Computed values

In-Zn-O in the amorphous phase (In:Zn at. ratio 2:1), In atom (neighbours O at 2.07, 2.10, 2.12, 2.20, 2.21 and 2.44 Å; nearest metal Zn at 3.08 Å), defect-free, quenched sample 3 | HSE06 ΔSCF on r²SCAN geometries (remark: not checked against measurements; a learned potential made the glass) | core-level In 3d binding-energy shift (relative to its element's mean in the defect-free film) -0.41 eV
aqueous cleavage of the Si-Ge bond of SiH2-Ge on an edge of a ten-atom cage cut from silicon and capped with H, as on a (100) face, with Si elsewhere (a cluster model of SiGe) by F⁻, 3 further explicit waters, etchant at 1 mol/L, associative path | r²SCAN-D4/SMD//B3LYP-D4 (remark: this method missed its lab check; the change with temperature is unreliable; ωB97M-V's barriers for Ge and SiGe are far above those from measured etch rates) | log10 of the Eyring rate per bond in s⁻¹ (80 °C, 1 mol/L of etchant) -0.3
complex formed between InCl$_{3}$ and GeH$_{3}$ prior to the gas-phase abstraction yielding InCl$_{2}$ and GeH$_{3}$Cl, doublet | ωB97X-D3(BJ) | In-Cl distance (bond that the reaction breaks) 2.31 Å | In-Cl Mayer bond order (bond that the reaction breaks) 0.99 | Ge-Cl distance (bond that the reaction forms) 3.84 Å | Ge-Cl Mayer bond order (bond that the reaction forms) 0.03
reactant complex of the gas-phase ligand exchange TaH3Cp2 + AlH3 → TaH4Cp + AlH2Cp, singlet | PW6B95-D3(BJ)//ωB97X-D3(BJ) (remark: not checked against measurements) | enthalpy at 298 K relative to the separated reactants -98.9 kJ/mol
tetragonal ordered AlSb$_{0.5}$As$_{0.5}$ (space group No. 115), $\mathrm{Pd_{i}}$ center, an ordered alloy | DD-RSH-CAM | distance from the Pd atom to its nearest neighbour, Al (charge +1) 2.64 Å | distance from the Pd atom to its nearest neighbour, Al (charge 0) 2.50 Å
monoclinic ZrO$_{2}$ (space group No. 14), $\mathrm{C_{O}}$-$\mathrm{Si_{Zr}}$ pair, charge -1, spin 1/2, on the O site with 4 Zr at a mean 2.21 Å, about C1 symmetry, nucleus: Zr with 6 O at 2.04 to 2.30 Å and 1 C at 2.38 Å, 2.38 Å from the atom with the most spin | PBEsol on HSE06 geometries (remark: this charge is never the stable one; the isotropic part lacks core polarization) | axial ⁹¹Zr hyperfine coupling b (A∥ = a + 2b) -10.7 MHz
bilayer of PtSSe (S-Pt-Se from the bottom) on PtSSe (Se-Pt-S from the bottom) in AcB CaB stacking, sites lettered from the bottom, anions in capitals | DFT-LDA (remark: not checked against measurements) | valence band maximum relative to the vacuum above -5.105 eV | conduction band minimum relative to the vacuum above -4.588 eV
monoclinic HfO$_{2}$ (space group No. 14), $\mathrm{Sc_{Hf}}$-$\mathrm{V_{O}}$ pair, on the O site with 4 Hf neighbours at a mean 2.20 Å, net spin 0 μB at charge -1 and 1 μB at charge -2 | DD-r²SCAN (remark: the pair isn't bound at some charges; such values missed their lab check) | relaxation energy (charge -1, from the geometry of charge -2) 0.80 eV | Huang Rhys factor (charge -1, from the geometry of charge -2) 21 | effective phonon energy (charge -1, along the -1/-2 configuration coordinate) 30 meV | effective phonon energy (charge -2, along the -1/-2 configuration coordinate) 29 meV
the reaction SiH2Cl2* → SiH2Cl* + Cl* on Ni-terminated δ-Ni2Si(100) (axes b < a < c) precovered with 5.7 Cl per nm², 1.05 nm² cell | RPBE//rev-vdW-DF2 (remark: the layer rearranges into a higher form than its reference, and a lower one may exist; the barrier may be too high, as the path starts above the reactants' lowest state) | activation barrier from the adsorbed reactant 0.88 eV
the aqueous cleavage of the Si-C bond of SiF3-CH2SiH3 (a cluster model of SiC or SiCO) by water (helped by ethylenediamine), 3 further explicit waters, etchant at 1 mol/L, associative path | LC-ωPBE-D3(BJ)/SMD//B3LYP-D4 (remark: this method missed its lab check) | Gibbs energy of the product complex relative to the separated reactants (25 °C) -119.6 kJ/mol
bare Ru(0001), ordered monolayer of the phosphonic acid C18H39O3P (R-PO(OH)2 → RPO3* + H2, R = octadecyl), 4.54 molecules per nm², 2 per cell | rev-vdW-DF2 (remark: this kind of calculation missed its lab check; such changes were mostly too negative) | change in work function on coating -1.23 eV
gaseous BaH, name: barium monohydride | G0W0@ωB97X-D3(BJ)//ωB97X-D3(BJ) (remark: not checked against measurements) | binding energy of occupied level 1 (counted from the highest, with levels of like energy grouped) 4.9 eV | binding energy of occupied level 2 (counted from the highest, with levels of like energy grouped) 7.6 eV | binding energy of occupied level 3 (counted from the highest, with levels of like energy grouped) 7.8 eV